{"formula": "Ga5Al3P8", "sg": "Pm", "case": "Sn substituting for P (site 1 of 8), 1 in 16", "xc": "HSE", "calculated electronic gap between occupied and empty levels [eV]": 0.000}
{"formula": "GaAl5As4Sb2", "sg": "P3m1", "case": "neutral As vacancy (site 3 of 4), 48-atom cell", "xc": "HISS", "calculated electronic gap between occupied and empty levels [eV]": 0.000}
{"formula": "Ag3Cu3P2S8", "sg": "P1", "case": "Zn-on-Cu substitution (site 2 of 3), on 1 of 6 sublattice sites", "xc": "evGW@r²SCAN", "calculated electronic gap between occupied and empty levels [eV]": 0.860}
{"formula": "CdIn2SnAs4", "sg": "I-42m", "xc": "GGA-PBEsol", "calculated electronic gap between occupied and empty levels [eV]": 0.000}